Simulation summary

r2SCAN+SOC predicts that Ag₂Pd₅ (#15) has a N(E) within ~0.4 eV of EF of 1.222 states/eV per atom.

r2SCAN+SOC predicts that Ta4Nb5W (Amm2) (remark: doubtful: it includes the strain energy of another functional's geometry) has a mixing enthalpy with respect to I4/mmm Ta₂W₃ and I4/mmm Ta₂Nb₃ of 9.22 meV atom⁻¹.

r2SCAN meta-GGA gives Ir3PtAl4 (P4/mmm) a N(E) within ~0.2 eV of EF of 0.178 states/eV per atom.

r2SCAN meta-GGA predicts that monoclinic Lu₂O₃(100) (d_slab = 11.2 Å) has an electron affinity χ of 1.66 eV. In experiments on Lu2O3 (Ia-3), the electron affinity is 2 eV.